VASP (PBEsol) run on 10^19.4 cm⁻³ Nb-doped MoS₂ from growth at 1100 °C and anion share 0.9 (remark: an upper limit) finished: log10 of the compensating charge per cm³ = 12
Our DFT code (r2SCAN) run on SiGe:In (10% Ge, N_In = 10^19.45 cm⁻³, T_growth = 425 °C) (remark: an upper limit) finished: log10 of the compensating charge per cm³ = 12
HSE with exchange set by host (25% Si, 33% Ge) run on Ge, doped with 10^19.75 cm⁻³ Ga, grown at 900 °C (remark: an upper limit) finished: log10 of the compensating charge per cm³ = 12
Our DFT code (r2SCAN) run on GaSb, doped with 10^18.82 cm⁻³ Mg, grown at 550 °C with anion share 0.6 (remark: an upper limit) finished: log10 of the compensating charge per cm³ = 12